Calculated properties

Calculations on K2GeCl6 [P-3m1] with r2SCAN+rVV10 yield a computed band gap of 2.31 eV.